Simulation summary

gaseous Cr(CO)4(NMe3)⁻, doublet, anion of: tetracarbonyl(trimethylamine)chromium
functional: ωB97X-D3(BJ)
max Hirshfeld ρ_spin on one CO ligand: 0.22
Hirshfeld spin on NMe3: 0.07